the gas-phase reaction Te(NEt2)2 → TeH(NEt2) + EtN=CHMe / ωB97M-V//PBE0-D3(BJ) (remark: not checked against measurements) / reaction enthalpy at 298 K: 46.5 kJ/mol / Gibbs energy of reaction at 298 K and 1 bar: -13 kJ/mol / Gibbs energy of reaction at 500 K and 1 bar: -56 kJ/mol / Gibbs energy of reaction at 700 K and 1 bar: -100 kJ/mol
the gas-phase ligand exchange TiI4 + SiH3N(CH3)2 → Ti(N(CH3)2)I3 + SiH3I / CCSD(T)//ωB97X-D3(BJ) (remark: not checked against measurements) / reaction enthalpy at 298 K: -8.7 kJ/mol
gas-phase reaction CH3N(CH3)CH2CHNCH3 → CH3N(CH3)CH2CHN + CH3 / PBE0-D3(BJ) (remark: not checked against measurements) / reaction enthalpy at 298 K: 303.0 kJ/mol / reaction entropy at 298 K and 1 bar: 162 J/(mol K)
the gas-phase reaction Zr(NiPr2)(OMe)3 → Zr(NHiPr)(OMe)3 + propene / CCSD(T)//PBE0-D3(BJ) (remark: not checked against measurements) / reaction enthalpy at 298 K: 70.6 kJ/mol
gas-phase reaction NH3 + SiCl(OSiH3)3 → HCl + Si(NH2)(OSiH3)3, second reactant: a molecular model of a chloride; surface modeled: silica / r2SCAN-D4//ωB97X-D3(BJ) (remark: not checked against measurements) / reaction enthalpy at 298 K: 31.8 kJ/mol
gas-phase reaction tmeda → CH3N(CH3)CH2CH2 + N(CH3)2, tmeda: tetramethylethylenediamine / PBE0-D3(BJ) (remark: not checked against measurements) / reaction enthalpy at 298 K: 306.9 kJ/mol / reaction entropy at 298 K and 1 bar: 220 J/(mol K)
gas-phase reaction CH3N(CH3)CH2CH2NCH2 → CH3N(CH3)CHCH2 + CH2NH / r2SCAN-D4//PBE0-D3(BJ) (remark: not checked against measurements) / reaction enthalpy at 298 K: 52.6 kJ/mol
gas-phase reaction Ti(C5Me5)(OMe)3 + HF → Ti(C5Me5)F(OMe)2 + MeOH / ωB97M(2)//PBE0-D3(BJ) (remark: not checked against measurements) / reaction enthalpy at 298 K: -45.2 kJ/mol
gas-phase reaction Ga(OtBu)3 → Ga(OH)(OtBu)2 + Me2C=CH2 / ωB97M-V//PBE0-D3(BJ) (remark: not checked against measurements) / reaction enthalpy at 298 K: 64.9 kJ/mol / Gibbs energy of reaction at 298 K and 1 bar: 5 kJ/mol / Gibbs energy of reaction at 500 K and 1 bar: -38 kJ/mol / Gibbs energy of reaction at 700 K and 1 bar: -81 kJ/mol
the gas-phase reaction CH3NHCHCH2 → CH3NCHCH2 + H / ωB97M-V//PBE0-D3(BJ) (remark: not checked against measurements) / reaction enthalpy at 298 K: 360.0 kJ/mol
the gas-phase reaction WCl5 + Si(O)(OSiH3)2 → W(OSiCl(OSiH3)2)Cl4, second reactant: a molecular model of a silanone, which is an Si=O; surface modeled: silica / PW6B95-D3(BJ)//ωB97X-D3(BJ) (remark: not checked against measurements; strong spin-orbit coupling is left out) / reaction enthalpy at 298 K: -326.6 kJ/mol
gas-phase reaction W(OMe)6 + NH3 → W(NH2)(OMe)5 + MeOH / ωB97M-V//PBE0-D3(BJ) (remark: not checked against measurements) / reaction enthalpy at 298 K: 49.4 kJ/mol / Gibbs energy of reaction at 298 K and 1 bar: 45 kJ/mol / Gibbs energy of reaction at 500 K and 1 bar: 40 kJ/mol / Gibbs energy of reaction at 700 K and 1 bar: 34 kJ/mol
gas-phase reaction AsH2(CF3) → AsH + CHF3 / ωB97M(2)//PBE0-D3(BJ) (remark: not checked against measurements) / reaction enthalpy at 298 K: 116.5 kJ/mol
bimolecular gas-phase exchange Al(CH3)3 + AlH3 → AlH(CH3)2 + AlH2(CH3) / CCSD(T)//ωB97X-D3(BJ) (remark: not checked against measurements) / reaction enthalpy at 298 K: 0.2 kJ/mol
bimolecular gas-phase exchange RhF6 + BH3 → RhHF5 + BH2F / r2SCAN-D4//ωB97X-D3(BJ) (remark: not checked against measurements; a species has a lower, rearranged form) / reaction enthalpy at 298 K: -169.3 kJ/mol
gas-phase reaction HfCl4 + SiH3OSiOSiH3 → Hf(SiCl(OSiH3)2)Cl3, second reactant: a molecular model of a twofold Si, which is a silylene; surface modeled: silica / PBE0-D3(BJ)//ωB97X-D3(BJ) (remark: not checked against measurements) / reaction enthalpy at 298 K: -53.4 kJ/mol
gas-phase ligand exchange Pt(MeCp)(CH3)3 + AlH(CH3)2 → PtH(MeCp)(CH3)2 + Al(CH3)3 / PW6B95-D3(BJ)//ωB97X-D3(BJ) (remark: not checked against measurements) / reaction enthalpy at 298 K: -56.1 kJ/mol
vapor-phase conversion of MoF6 to Mo((CH3)3CNH)F5 by protonolysis with (CH3)3CNH2 (byproduct HF) / PW6B95-D3(BJ)//ωB97X-D3(BJ) (remark: the same calculation in ωB97M-V missed its lab check on transition metals' reaction enthalpies) / reaction enthalpy at 298 K: -4.9 kJ/mol
gas-phase reaction Hf(CH3)2Cp2 + C6H5OH → Hf(OC6H5)(CH3)2Cp + CpH, second reactant: a molecular model of a phenolic hydroxyl; surface modeled: an oxidised carbon mask, or a resist / r2SCAN-D4//ωB97X-D3(BJ) (remark: not checked against measurements) / reaction enthalpy at 298 K: -0.3 kJ/mol
gas-phase reaction In(OiPr)3 + H2O → In(OH)(OiPr)2 + iPrOH / ωB97M-V//PBE0-D3(BJ) (remark: not checked against measurements) / reaction enthalpy at 298 K: 6.9 kJ/mol / Gibbs energy of reaction at 298 K and 1 bar: -8 kJ/mol / Gibbs energy of reaction at 500 K and 1 bar: -20 kJ/mol / Gibbs energy of reaction at 700 K and 1 bar: -33 kJ/mol
the gas-phase reaction cyclo[CH(CH3)CH2CH2CH2CH2CH2] → cyclo[CH(CH3)CH2CH2CHCHCH2] + H2 / r2SCAN+rVV10//PBE0-D3(BJ) (remark: not checked against measurements) / reaction enthalpy at 298 K: 122.8 kJ/mol
gas-phase reaction SeEt2 + H2O → SeEt(OH) + C2H6 / CCSD(T)//PBE0-D3(BJ) (remark: not checked against measurements) / reaction enthalpy at 298 K: 65.4 kJ/mol
oxidative addition reaction RuCl4 + H2 → RuH2Cl4 in the gas phase / r2SCAN-D4//ωB97X-D3(BJ) (remark: the same calculation in ωB97M-V missed its lab check on transition metals' reaction enthalpies; a ground state's spin is unsure; a structure keeps a stray imaginary mode; spin-contaminated; a species has a lower, rearranged form; the bond is only partly broken in the product) / reaction enthalpy at 298 K: 61.3 kJ/mol
gas-phase reaction ZrCp2Cl2 + NH3 → ZrCpCl2(NH2) + CpH / r2SCAN-D4//PBE0-D3(BJ) (remark: not checked against measurements) / reaction enthalpy at 298 K: 76.9 kJ/mol